- Ta2NbC3 [Immm], (001) surface, 4.8 Å film: PBE work function φ 4.20 eV
- FeCo2Pt [Pmmm, No. 47], (110) face, 6.3 Å thick film: PBE work function φ 4.83 eV